DFT results

- La3AgSiS7 (P63): r2SCAN meta-GGA longitudinal e_max 0.39 C m⁻², max. longitudinal piezo coefficient d 7.2 pC/N, maximum shear piezoelectric coefficient d 10.7 pC/N, absolute value of the hydrostatic piezoelectric modulus dh 2.3 pC/N, effective g33 along the optimum direction 49.7 mV m/N, largest squared thickness coupling factor 1.0 %
- Sr2SiSe4 (Ama2): r2SCAN+rVV10 and r2SCAN ν of the strongest IR band 414 1/cm, intensity of the strongest infrared line 324 km/mol, ΣI_IR 1672 km/mol, wavenumber of the highest-lying longitudinal polar phonon 435 1/cm